(1 1 0)-oriented aluminum arsenide surface [F4̄3m, #216], bulk cleaved between atomic layers separated by 2.01 Å, 18.1 Å slab with Al and As in each outermost layer, after relaxation in the 1×1 in-plane cell by r2SCAN meta-GGA (remark: may be a surface state) -> binding energy of the highest occupied state relative to the vacuum level 5.62 eV
the gas-phase dissociative electron attachment e⁻ + SnMe2(NH2) → SnMe(NH2) + CH3⁻ by ωB97M-V//ωB97X-D3(BJ) (remark: not checked against measurements) -> thermochemical reaction threshold ΔE(0 K) 1.18 eV
reaction Ti(CH3CH(CH3)O)4(g) + 2/3 Si3H8(g) → TiSi2(s) + 4 CH3C(CH3)O(g) + 14/3 H2(g) by optB88-vdW//rev-vdW-DF2 (remark: this method missed its lab check, putting depositions too far uphill) -> electronic energy change of the reaction, ΔE 5.62 eV, ΔG_rxn (200 °C, each gas at 1 bar) 0.20 eV, ΔG_rxn (300 °C, each gas at 1 bar) -0.76 eV, ΔG_rxn (400 °C, each gas at 1 bar) -1.72 eV
gas-phase dissociative ionization e⁻ + SnH2(NMe3) → SnH2⁺ (as loosely held pieces) + NMe3 + 2 e⁻ by CCSD(T)//ωB97X-D3(BJ) (remark: not checked against measurements) -> thermochemical reaction threshold ΔE(0 K) 8.84 eV
a parallel bilayer of SnS2 on GaS with its upper layer shifted 5/12 of the cell's long diagonal from AbbA AbC stacking, sites lettered from the bottom, anions in capitals, strained to a common lattice, AbbA BcA is at 1/3 by r²SCAN+rVV10 (remark: not checked against measurements) -> ΔE relative to the AbbA BcA configuration 8.05 meV per unit cell, van der Waals gap (distance between facing atomic planes) 3.208 Å, electrostatic potential difference (vacuum above minus vacuum below) -24.5 mV
third intermediate in the aqueous cleavage of the Si-N bond of Si(NHSiH3)2(OH)-NHSiH3 (a cluster model of silicon nitride) by water (helped by H2SO4), 3 further explicit waters, etchant at 1 mol/L, its parts already together, associative path; at this point: adduct by B3LYP-D4/C-PCM -> length of the Si–N bond to the leaving group 2.025 Å
the second transition state in the aqueous cleavage of the Zn-O bond of Zn(OH)(H2O)2-OIn(OH)2(H2O) (a cluster model of an oxide of In, Ga, Zn or Sn, such as IGZO or ITO) by HF with H3O⁺, 3 further explicit waters, etchant at 1 mol/L, its parts already together, a path on which the metal first binds the new group; at this point: Zn-O breaks by ωB97M-V/SMD//B3LYP-D4 -> intrinsic atomic orbital partial charge on the central zinc atom 1.58 e, net atomic charge of the leaving O from IAO population analysis -0.92 e
perovskite CaTiO3 with 1 Y for Ti and 1 Ta for Ti in 8 formula units, lowest arrangement found, stress-free, space group P1, pseudocubic axes a ≤ b ≤ c, single domain at 0 K and fixed strain by DFT (PBEsol) (remark: the same calculation in r2SCAN+rVV10 missed its lab check; the cell is polar, so this may be a frozen ferroelectric's response; r2SCAN+rVV10 overestimates undoped CaTiO3's permittivity) -> average total (electronic + ionic) dielectric constant 130, static dielectric tensor component εaa 183, total (electronic + ionic) dielectric constant along b 116, εc(0) 90.6
Hf₀.₅Zr₀.₅O₂ (polar orthorhombic Pca2₁) doped with Gd on 6.25% of the cation sublattice and charge-balanced by vacancies on 1.56% of O sites, no applied stress, one SQS realization with cell contents Hf₁₅Zr₁₅Gd₂O₆₃ by r²SCAN+rVV10 -> Born effective charge Z* of Gd (average) 4.03 e, Born effective charge Z* of Hf (average) 5.22 e, Born effective charge Z* of Zr (average) 5.29 e, Born effective charge Z* of O (average) -2.63 e
amorphous indium-gallium oxide (1:2 In:Ga), In atom (neighbours O at 2.12, 2.13, 2.15, 2.16 and 2.22 Å; nearest metal Ga at 3.15 Å; 4.81 Å from the defect) at an O vacancy (charge +1; the missing O was bonded to 2 Ga; nearest metals Ga at 1.7 Å, Ga at 1.9 Å, Ga at 2.6 Å, In at 3.3 Å and In at 3.6 Å) by r2SCAN meta-GGA (remark: a learned potential made the glass; this form is never the stable one in HSE06) -> s-orbital spin population in the atom's PAW sphere 0.004 electrons, α minus β p-electron population in the atom's PAW sphere 0.004 electrons, d contribution to the atomic spin moment inside the PAW sphere 0.003 electrons
SiCl₄ on GaN(0001) with the top Ga atoms 75% NH₂- and 25% NH₃-covered, molecular adsorption, coverage 0.95 nm⁻² by rev-vdW-DF2//r²SCAN+rVV10 (remark: not checked against measurements; the slab has an unscreened polarization field; at best metastable, as a reacted form is lower in r2SCAN+rVV10) -> binding energy to the surface (negative if bound) -0.34 eV
low-density amorphous InGaZnO₄ (5.24 g/cm³) with one O atom replaced by N, original O-site coordination: 1 Ga + 2 In at 1.87, 2.11 and 2.15 Å, respectively by HSE06 (relaxed in HSE06) (remark: a learned potential made the glass; not checked against measurements, and a related check on crystals missed; the RPA puts such levels lower in energy; one site in one model) -> (−/+) transition level below the conduction band 1.21 eV
SiBrN(CH₃)₂(ads) → SiN(CH₃)₂(ads) + Br(ads) on TiSi(210) (Si termination, b < c < a setting) by RPBE//rev-vdW-DF2 -> energy barrier for the surface reaction from the adsorbed initial state 0.08 eV
single Ru adatom on Co_1ML/Ru(0001) (pseudomorphic) by DFT (PBEsol) (remark: the same calculation in r2SCAN+rVV10 missed its lab check on metal adatoms; the adatom is metastable, as it's lower once it enters or rearranges the surface; it's partly embedded in the top layer; functionals disagree on its spin; the added element's arrangement is assumed) -> Ead, free-atom reference (negative for exothermic adsorption) -6.259 eV
elementary step Mo(NH₃)F* → MoF* + NH₃* on the Mo/N termination of β-Mo₂N(001) by harmonic transition-state theory on RPBE//rev-vdW-DF2 -> log10 k_fwd (s⁻¹) at 200 °C 10.5, log10 k_fwd (s⁻¹) at 300 °C 10.8, log10 k_fwd (s⁻¹) at 400 °C 11.1
a-InGaZnO (In:Ga:Zn = 4:1:1), O atom (bonded to 4 In; 3.31 Å from the defect) at interstitial H (charge -1; as H on metal; nearest metals In at 1.9 Å, Zn at 2.0 Å, In at 2.0 Å, Ga at 3.2 Å and In at 3.5 Å) by r2SCAN meta-GGA (remark: such values missed their lab check; a learned potential made the glass; usually not the lowest form at this charge) -> electric quadrupole coupling constant C_Q of the O-17 nucleus 2.56 MHz, EFG asymmetry parameter η 0.60